Calculated properties

Crystal & Space group & Method & Energy of mixing from In4AlSb5 and In4AlP5 in the Imm2 structure [meV/atom] \\
\hline
ordered In0.8Al0.2Sb0.6P0.4 & Cm & BEEF-vdW & 37.38 \\